Calculated properties

C10H10Cl6OZr (P-1) by r2SCAN => E_g (r2SCAN, no SOC) 2.98 eV